| Formula | Symmetry | Case | Functional | Remark | Result |
|---|---|---|---|---|---|
| MgScSe2I | I-4m2 | +0.75% shear deformation between [001] and [100] | DFT (LDA) | - | calculated band gap 1.49 eV |
| InGa5As6 | Cm | - | DFT (r2SCAN) | doubtful: it includes the strain energy of another functional's geometry | E_f -0.44 eV per atom |
| HfTiGe2 | Pmma | +2% biaxial strain in the (001) plane | DFT (PBEsol) | - | longest Hf bond length in the first coordination shell 3.000 Å; strain perpendicular to the (001) plane -2.901 % |
| Ba3ZrTi2O9 | P4mm | P = 15 GPa | PBE0 | - | calculated direct band gap 4.161 eV |
| Sr2HfNbO6 | P4/mmm | at 6 GPa | DFT (PBEsol) | - | mean atomic volume 13.0 A^3/atom |
| AuScSn2O6 | Pmm2 | P = 5 GPa | DFT (PBEsol) | doubtful | m_h* (harmonic average over directions) 1.854 mₑ |
| ordered GeS0.5Se0.5 | Amm2 | - | rev-vdW-DF2 | - | average electron effective mass 0.24 mₑ |
| Al4N3F3 | C2 | -2% (001) biaxial strain | DFT (r2SCAN) | - | average electron effective mass 0.40 mₑ |
| ZrSi2O6 | C222 | - | DFT (LDA) | - | ρ_calc 2.697 g/cc; mean nearest-neighbor separation 1.641 Å; a-axis length 5.126 Å; unit-cell parameter b 9.821 Å; c 5.954 Å; average distance from the Zr site to its 4 nearest neighbors 1.934 Å |
| BaCaRu2O6 | Imm2 | - | DFT (PBE) | - | mean density of states in a window of roughly ±0.2 eV centred on E_F 0.391 states/eV per atom; spin polarisation in the vicinity of the Fermi level -56.07 %; largest single-site spin moment (m_max) 1.363 μ_B |
| ordered Sc0.5In0.5N | Pmm2 | - | DFT (PBEsol) | doubtful | m_h* (harmonic average over directions) 0.775 mₑ |
| ordered Ga0.5Al0.5Sb0.25As0.75 | P-4m2 | - | PET-OMAD-S (machine-learned potential) | - | incompressibility 59 GPa |
| Ga5Al5C6P2 | P3m1 | - | MACE-MPA-0 (machine-learned potential) | - | incompressibility 128 GPa |
| SrGe2O5 | P-1 | - | HSE06@PBE | - | calculated band gap 4.21 eV |
| Ga6P5As | P3m1 | - | DFT (PBEsol) | - | lowest zone-center optical phonon frequency (negative if imaginary) 46.09 cm-1 |
| ordered Ti0.5Zr0.5C | R-3m | - | DFT (LDA) | - | mean density of states in a window of roughly ±0.2 eV centred on E_F 0.158 states/eV per atom; mean carrier speed at the Fermi energy 5.379 10⁵ m/s |